First-principles data

[r2SCAN+U] MnGaMoO6 in P42nm, tetragonal: elastic tensor component C11 = 305 GPa, elastic tensor component C12 = 194 GPa, elastic tensor component C13 = 165 GPa, elastic tensor component C33 = 473 GPa, elastic tensor component C44 = 131 GPa, elastic tensor component C66 = 215 GPa
[r2SCAN] NiRh4Ga3 in R-3m, rhombohedral: Vzz(Ni) = 7.60 ×10²¹ V/m², nickel electric field gradient (EFG) asymmetry parameter = 0.00, abs(CQ) for Ni = 29.8 MHz, highest zero-field quadrupole resonance frequency of the Ni nuclei = 14.9 MHz
[r2SCAN] Mg3Ir2PdIn3 in P-62m, hexagonal: Fermi-level density of states g(EF) in the presence of SOC = 0.38 per eV per atom
[r2SCAN+rVV10] CsK5I6 in C2/m: per-atom electron population of the occupied Cs(5p) states = 6.0, Cs 5p-band center vs. VBM (occupied states) = -6.81 eV, per-atom electron population of the occupied K(3p) states = 6.0, K 3p-band center vs. VBM (occupied states) = -12.32 eV, per-atom electron population of the occupied I(5p) states = 5.7, I 5p-band center vs. VBM (occupied states) = -0.55 eV